Tc₄CoGe (P6̄) by a learned potential, which relaxed it where DFT didn't => volume, as a learned potential alone relaxes it 13.54 Å³ per atom, formation energy, as a learned potential alone relaxes it 0.026 eV per atom, energy above rivals, as a learned potential alone relaxes it 114 meV per atom
Sc₃PtBe₃Si₂ (P6̄2m) by a learned potential, which relaxed it where DFT didn't => volume, as a learned potential alone relaxes it 14.72 Å³ per atom, formation energy, as a learned potential alone relaxes it -0.705 eV per atom, energy above rivals, as a learned potential alone relaxes it 29 meV per atom
Zr₅Ru (C2/m) by a learned potential, which relaxed it where DFT didn't => volume, as a learned potential alone relaxes it 20.85 Å³ per atom, formation energy, as a learned potential alone relaxes it -0.191 eV per atom, energy above rivals, as a learned potential alone relaxes it 45 meV per atom
Sr₃Hg₁₁Te₂ (R3̄m) by a learned potential, which relaxed it where DFT didn't => volume, as a learned potential alone relaxes it 27.26 Å³ per atom, formation energy, as a learned potential alone relaxes it -0.605 eV per atom, energy above rivals, as a learned potential alone relaxes it 45 meV per atom
LiTi₂ZnSb₂ (P4mm) by a learned potential, which relaxed it where DFT didn't => volume, as a learned potential alone relaxes it 19.27 Å³ per atom, formation energy, as a learned potential alone relaxes it -0.441 eV per atom, energy above rivals, as a learned potential alone relaxes it 104 meV per atom